Simulation summary

Mn2Bi2Se5 [No. 164]; HSE06; calculated least direct gap 0.78 eV